{"formula": "hexagonal CaMg14Hf", "sg": "P-6m2, hexagonal", "xc": "DFT (r2SCAN)", "density of states N(E) averaged over approximately EF ± 0.4 eV [states/eV per atom]": 0.520}